DFT-LDA gives CdI2-type NiO$_{2}$ (-1.5% isotropic strain within the (0001) plane) a lowest zone-center optical phonon frequency (negative if imaginary) of 516.3 cm⁻¹.

GFN1-xTB (tight binding) gives ordered In$_{0.75}$Ga$_{0.25}$N (P$\bar{4}$3m) (+1.5% isotropic strain within the (001) plane) an energy difference ΔE with respect to the unstrained lattice of 2.407 meV atom⁻¹ and a ⟨σ$_{∥}$⟩ (tension positive) of 1.594 GPa.

DFT (PBEsol) gives scandium gallium nitride (Sc$_{5}$GaN$_{6}$) (C2/m) an average volume per atom of 10.9 Å^3/atom.

MACE-MPA-0+D3(BJ) (machine-learned potential) predicts that Zr$_{2}$HfGeO$_{8}$ (P2/m) has an E$_{form}$ of -3.13 eV per atom.

DFT (PBEsol) gives Al$_{5}$InN$_{5}$P (P3m1) an E$_{form}$ of -0.93 eV per atom.

DFT-LDA predicts that ordered In$_{0.875}$Al$_{0.125}$P$_{0.75}$As$_{0.25}$ (Pm) has a hole effective mass (harmonic mean over directions) of 0.116 m₀.

DFT (PBE) gives ordered Sn$_{0.25}$Si$_{0.25}$Ge$_{0.5}$ (Pm) a length of lattice vector a of 7.237 Å, a unit cell dimension b of 4.167 Å, a c of 10.19 Å, a mass density of 4.736 g/cm³, an average nearest-neighbor distance of 2.487 Å and an interaxial angle β in the conventional cell of 90.09 degrees.

r2SCAN meta-GGA predicts that Ti2VWSi8 (C222) (-1% biaxial strain in the (001) plane) has a N(E) within ~0.4 eV of E$_{F}$ of 0.323 states/eV per atom, an energy difference ΔE with respect to the unstrained lattice of 3.725 meV atom⁻¹ and a ⟨σ$_{∥}$⟩ (tension positive) of -4.504 GPa.

DFT (PBE) gives barium rhenium oxide (BaReO$_{3}$) (P6$_{3}$mc) (+2% isotropic strain within the (0001) plane) a N(E) within ~0.2 eV of E$_{F}$ of 0.489 states/eV per atom.

DFT (PBE) gives Nb$_{4}$C$_{2}$PS (P$\bar{6}$m2) (-2.4% isotropic strain within the (0001) plane) a N(E) within ~0.2 eV of E$_{F}$ of 0.418 states/eV per atom, an energy difference ΔE with respect to the unstrained lattice of 14.43 meV atom⁻¹ and a ⟨σ$_{∥}$⟩ (tension positive) of -7.038 GPa.

DFT (PBE) gives intermetallic CoGa$_{3}$ (P4$_{2}$/mnm) (uniaxial strain ε = -1.5% along [001]) an energy difference ΔE with respect to the unstrained lattice of 1.108 meV atom⁻¹ and a uniaxial tensile stress (negative in compression) of -1.575 GPa.

DFT (PBE) gives MnNa$_{4}$Te$_{2}$Cl$_{2}$ (I4/mmm) (remark: not the ground state) an E$_{form}$ of -1.00 eV per atom.